Computed values

Compound & Space group & System & Functional & Result \\
\hline
Mo2TiWTe8 & Pmm2 & at 2 gigapascals & LDA & density of states within about 0.4 eV of the Fermi level 0.447 states/eV per atom \\
Ta4Zr3TiSi4 & C2/m & - & HSE06 & density of states within about 0.4 eV of the Fermi level 0.489 states/eV per atom; highest zone-centre vibration of the computed cell 409.8 cm⁻¹; energy of mixing from TaTiSi and TaZrSi in the I4/mmm structure 11.02 meV/atom \\
AlCuMg4 & I422 & - & TM & density of states within about 0.4 eV of the Fermi level 0.372 states/eV per atom \\
PbTi8Ge3 & Imm2 & at 7.5 gigapascals & r2SCAN+SOC & density of states within about 0.4 eV of the Fermi level 0.674 states/eV per atom \\